Calculations on the (110) surface of zinc blende cadmium sulfide (slab thickness = 6.2 Å) with PET-OMat-S (machine-learned potential) yield a surface energy γ of 0.38 J m-2. Calculations on the (100) surface of orthorhombic ordered Sn0.5Si0.5O2 [Pmn21, No. 31] (slab thickness = 7.4 Å) with PBEsol+D3(BJ) (remark: doubtful: it includes the strain energy of another functional's geometry) yield a surface energy γ of 2.06 J m-2.